Calculated properties

Within rSCAN, monoclinic SnRbCsBr3I3 [C2, monoclinic] is found to have a calculated band gap of 0.9 eV.

Within GGA-PBEsol, orthorhombic lithium aluminate [Pna21, orthorhombic] is found to have a lowest ω_opt(Γ) (< 0 if imaginary) of 189.2 1/cm, an average ε∞ of 2.844 and a n_avg (long-wavelength limit, mean over directions) of 1.686. As measured, it has a refractive index of 1.615 (orthorhombic, at 589 nm, greatest principal value).

In3Al2NAs4 [R3m] was studied in PET-OMat-S (machine-learned potential), where its volume equals 24 Å^3/atom.

trigonal Sc2Ge2Te5 [P-3m1, trigonal] ([1-100] axis strained uniaxially by +2%) was studied in PBEsol0 (remark: doubtful: it includes the strain energy of another functional's geometry), where its energy relative to the unstrained structure equals 4.828 meV/atom.